{"compound": "Hf2IrTa", "space_group": "P4/mmm", "system": "at the lattice parameters of Hf2TaNi", "method": "GGA-PBEsol", "remark": "without LO-TO splitting", "highest optical phonon frequency at Γ [cm-1]": 189}